{"compound": "S at the symmetric tilt GB in hcp Ru with boundary plane (112̄3) and tilt axis [11̄00]", "system": "1.21 solutes per nm² of boundary", "method": "PBEsol", "remark": "the same calculation in r2SCAN missed its lab check", "lowest segregation energy E_seg,min with respect to the most stable solute site in bulk Ru (negative if bound) [eV]": -2.15}
{"compound": "Cu diffusion along the coincidence interface of Ru(0001) with β-Si3N4(0001)", "system": "surface cell ratio 25:3, misorientation 30°, ε1 = 2.6% and ε2 = 2.6% in Si₃N₄", "method": "r2SCAN", "remark": "this method missed its lab check; an idealized interface", "segregation energy from the Ru lattice interior, most stable bulk site as reference (negative = stable segregation) [eV]": -0.97}
{"compound": "Zr diffusion along the coincidence interface of Ru(0001) with Ti-terminated TiN(111)", "system": "matched at 16:13 surface cells, rotated by 13.9°, TiN strained by 0.3% and 0.3%", "method": "r2SCAN", "remark": "this method missed its lab check; an idealized interface", "segregation energy from the Ru lattice interior, most stable bulk site as reference (negative = stable segregation) [eV]": -0.33}